Calculated properties

At the rVV10 level, TiSn4S9Se (space group Cm) shows a mean atomic volume of 23.3 Å³ per atom.
According to SevenNet-l3i5 (machine-learned potential), tetragonal Cr2C (space group I4/mcm, No. 140) has a mean atomic volume of 9.0 Å³ per atom.
According to PET-MAD-S 1.6 (machine-learned potential), triclinic ordered Rb0.25K0.75Cl2 (space group P1, No. 1) has a mean atomic volume of 33.1 Å³ per atom.
According to r2SCAN meta-GGA, Ba4Mg4Pb3Ge (space group I4mm) has a mean atomic volume of 32.9 Å³ per atom.